Simulation summary

crystal & symmetry & case & functional & remark & result \\
\hline
single F atom inserted into amorphous Ti$_{35}$Si$_{22}$N$_{43}$ & - & in one cell, at the most stable site, with nearby atoms Ti 2.02, Ti 2.02, N 2.59 Å away & r²SCAN & a learned potential made the glass & lowest of the three F vibrational frequencies with host atoms fixed 127 cm-1; middle of the three F normal-mode frequencies in a rigid host 357 cm-1; fluorine vibrational wavenumber in the fixed host (highest of three modes) 423 cm-1 \\
a-InGaZnO$_{4}$ cooled at a rate of 270 × 10¹² K/s & - & Zn atom (bonded to 5 O; to 4 O without the defect; 3.81 Å from the defect) at interstitial H (charge -1; as H on metal; nearest metals Ga at 1.6 Å, Ga at 2.2 Å, In at 2.2 Å, Ga at 2.8 Å and Zn at 3.0 Å) & HSE06 on r2SCAN geometries & such values missed their lab check; a learned potential made the glass; usually not the lowest form at this charge & ⁶⁷Zn C_Q 24.5 MHz \\
a 4-atom Ag cluster on α-cristobalite SiO2(101) with 4.9 F per nm² & - & lowest flat-lying form & r2SCAN+rVV10 & - & shortest Ag-Ag distance in the cluster 2.57 Å; min. distance to a surface fluorine atom 2.63 Å; cluster net charge from Bader analysis 0.12 e; total Hirshfeld spin moment of the cluster 0.0 μ_B; metal–support adhesion energy of the whole cluster, with the free cluster held in its adsorbed shape (positive if bound) 0.75 eV \\
interstitial O at the Σ17 (1 $\bar{5}$ 5)/($\bar{7}$ $\bar{1}$ 1) asymmetric grain boundary (61.9°) in fluorite CoSi$_{2}$ & - & MLIP stability rank 70/77 (rank 1 most stable), solute coverage 0.99 atoms/nm² & RPBE & not checked against measurements; may depend on the cell's size & solute segregation energy with respect to its preferred site in bulk CoSi$_{2}$ (negative = favourable) 0.56 eV \\
3C-SiC & F-43m & Gd on C's site, charge +3, Gd relaxed off the site, no free-carrier scattering & HSE06 (partly with r2SCAN force constants) + T-matrix and Boltzmann transport & the same calculation in r2SCAN missed its lab check on dopants that give free carriers; the defect's scattering is probably a little low; may not be converged in the phonon mesh; from a small supercell, whose images affect the defect strongly & lattice thermal conductivity κ$_{L}$ (300 K, 1e17 defects/cm³) 527 W m⁻¹ K⁻¹; κ$_{L}$ at room temperature with 1 × 10¹⁸ defects/cm³ 473 W m⁻¹ K⁻¹; lattice thermal conductivity (LTC) with 1 × 10^19 defects/cm^3 at room temperature 302 W m⁻¹ K⁻¹; phonon thermal conductivity at room temperature and a defect density of 1 × 10²⁰ cm⁻³ 101 W m⁻¹ K⁻¹ \\
GaN & - & Pt-for-Ga substitution, μ$_{tot}$(q = +1) = 2 μB, μ$_{tot}$(q = 0) = 3 μB & HSE & such values missed their lab check & emission FWHM at 0 K for electron capture in charge state +1 0.40 eV; full width at half maximum of the emission band at 0 K for hole capture at charge 0 0.37 eV \\
m-ZrO$_{2}$ & - & Ga-for-Zr substitution, minimum-energy configuration at every charge state & HSE & not checked against measurements & lowest principal value of the force dipole tensor at defect charge q = -1, Fermi level at the top of the valence band (positive when it dilates the crystal) -9.3 eV; intermediate principal double-force moment of the defect (elastic dipole, positive = expansive), charge -1, Fermi level at the top of the valence band -3.2 eV; largest principal value of the elastic dipole tensor in charge state -1 with the Fermi level at the VBM (positive for lattice expansion) 1.1 eV \\
AlF$_{3}$ in the amorphous phase & - & reaction Al* + 3 F* + 3 SiCl4(g) → Al vacancy + AlCl3(g) + 3 SiFCl3(g) at a top Al atom (originally bonded to 5 F), 1.39 nm² surface cell & ωB97M-V//r2SCAN+rVV10 & r2SCAN+rVV10 missed its lab check on which materials etch; one site of one small amorphous model & overall reaction energy, normalised to the number of atoms removed 3.29 eV \\